Within DFT (PBEsol), Ba2CaB2O6 in C2/m (-3% biaxial strain in the (001) plane) is found to have an elastic strain energy of 16.83 meV atom⁻¹ and a ⟨σ∥⟩ (tension positive) of -6.505 GPa. Within DFT (PBEsol), CdZnTe2 in R3m (-2.25% biaxial strain in the (0001) plane) is found to have an elastic strain energy of 7.911 meV atom⁻¹ and a ⟨σ∥⟩ (tension positive) of -1.839 GPa.